Computed values

[PBEsol ΔSCF on r²SCAN+rVV10 geometries] bare (111)-oriented gold surface, surface Au atom (bonded to H and 9 Au; 0.1 Å above the adsorbate-free surface's top heavy atom; one of 4 alike) beside the adsorbed product of the step H2 → H* + H* (H2 dissociates at a bond to H), adsorbate coverage of 0.86 per nm² (remark: the real surface's full reconstruction is left out; the product may have lower forms): BE(Au 4f7/2) relative to the Fermi edge with single-line experimental calibration = 83.76 eV, Au 4f7/2 binding energy shift relative to the substrate peak = -0.18 eV